Calculated properties

## HNMe2 adsorbed on fluorinated rutile GeO2(110), with 5.6 terminal F and 5.6 bridging F per nm², coverage 0.93 per nm², intact
r2SCAN+rVV10 results
remark: the gap nearly closes, so it's sensitive to the cell and method
shortest H···F hydrogen-bond distance (adsorbate N-H donor): 2.12 Å
maximum adsorption-induced C–N bond length change: -0.019 Å

## Sn adatom on a free-standing 1T-HfSe₂ monolayer with a nearest-neighbour Se divacancy across the layer, one vacancy in the top and one in the bottom face
HSE06+rVV10 on r2SCAN+rVV10 geometries results
remark: the same calculation in r2SCAN+rVV10 missed its lab check; may not be converged; the empty opening is metastable
adsorption energy at the most stable site, relative to the isolated atom (positive = bound): 3.73 eV
penetration transition-state energy vs. free atom: -3.30 eV
most favourable site energy, adatom on the perfect sheet taken as zero: -1.77 eV
energy relative to an adatom on the pristine sheet at the transition state for passing through: -1.34 eV

## bare α-Al₂O₃(1-102) slab, ordered monolayer of the alcohol C10H5F17O (R-OH → RO* + H*, R = 1H,1H,2H,2H-perfluorodecyl, H* on a surface anion), 3.08 molecules per nm², 3 per cell
BEEF-vdW on rev-vdW-DF2 geometries results
remark: not checked against measurements
per-molecule reaction energy ΔEr (from the uncoated surface and gaseous reactant, ΔEr < 0 favorable): -2.31 eV

## gaseous InMe2(NH2), name: amidodimethylindium
G0W0@ωB97X-D3(BJ)//ωB97X-D3(BJ) results
negative of the energy of occupied level 1 relative to vacuum, counted from the highest, degenerate levels grouped: 8.9 eV

## TiB2 in P6/mmm, cleavage on the (11-20) plane, AlB2-type structure, cut between atomic planes 1.51 Å apart, with Ti and B outermost on both sides
r2SCAN+rVV10 on r2SCAN geometries results
remark: not checked against measurements
relaxed work of separation W_sep in the 1×1 surface cell (both surfaces combined): 9.00 J/m2
sum of the unrelaxed surface energies of the two cleavage faces (γ1 + γ2): 9.10 J/m2
ideal cleavage strength (rigid separation, estimated at the opening where the r2SCAN stress peaks): 69.6 GPa

## uncoated rutile-phase SnO₂(110), ordered monolayer of the carboxylic acid C13H10O2 (R-COOH → RCOO* + H*, R = biphenyl-4-yl, H* on a surface anion), 4.66 molecules per nm², 2 per cell
BEEF-vdW on rev-vdW-DF2 geometries results
remark: this kind of calculation missed its lab check; sensitive to the slab's thickness; such changes were mostly too negative; not every molecule is bonded to the surface; protons moved, so the layer isn't quite the equation's product
Φ_coated − Φ_uncoated (step in E_vac at zero band bending): -2.78 eV

## gas-phase ligand exchange Ni(Me-amd)2 + BH3 → NiH(Me-amd) + BH2N(C(CH3)(NCH3))(CH3), Me-amd: N,N'-dimethylacetamidinate
ωB97X-D3(BJ) results
d(Ni–H) of the new bond in the first product: 1.54 Å
BO_Mayer(Ni–H) of the new bond in product 1: 0.98
Hirshfeld charge of Ni in the first product: 0.29 e
length of the newly formed B–N bond in the second product: 1.60 Å
Mayer bond order between the newly bonded B and N atoms in the second product: 1.62
Hirshfeld charge of the boron atom in the second product: 0.03 e

## hexagonal La₂O₃, Ge_La-V_O complex, charge -1, on the O site with 4 La at 2.37 to 2.45 Å
r2SCAN results
remark: such values missed their lab check
O 1s initial-state CLS (binding-energy scale, perfect-crystal reference) of one atom at a distance of 3.6 Å from the defect centre: 0.03 eV
O 1s initial-state CLS (binding-energy scale, perfect-crystal reference) of one atom at a distance of 4.1 Å from the defect centre: -0.13 eV
O 1s initial-state CLS (binding-energy scale, perfect-crystal reference) of one atom at a distance of 4.4 Å from the defect centre: -0.41 eV